Q: What does rev-vdW-DF2 give for the elementary step cyclo[C(CH3)(SiH)CHCHCHCH]* → (MeCp)* + SiH* on Si-terminated (210) HfSi in the b < c < a axis convention?
A: The C-Si separation at the saddle point for the dissociating bond is 2.76 Å, the absolute value of the transition-state imaginary frequency, frozen slab is 81 cm-1, the transition-state net Bader charge of the adsorbate is -0.73 e and the ZPE correction to the forward barrier is -0.05 eV.

Q: What does rev-vdW-DF2 give for the reaction SiBr3CH3* → SiBr3* + CH3* on Mo/Si-terminated tetragonal MoSi2(110)?
A: The C-Si separation at the saddle point for the dissociating bond is 2.53 Å, the absolute value of the transition-state imaginary frequency, frozen slab is 410 cm-1, the transition-state net Bader charge of the adsorbate is -0.80 e and the ZPE correction to the forward barrier is -0.09 eV.